compound	symmetry	case	theory	result
BaFe2SnO6	P4/mmm	-	DFT (PBEsol)	density of states within about 0.2 eV of the Fermi level 0.405 states/eV per atom; spin polarisation near the Fermi level 5.05 %; largest spin moment on one atom 2.709 μB
monoclinic TaWMo<sub>2</sub> intermetallic	P2/m	+1% isotropic strain within the (001) plane	SCAN	density of states within about 0.2 eV of the Fermi level 0.386 states/eV per atom; mean Fermi velocity 7.667 10⁵ m/s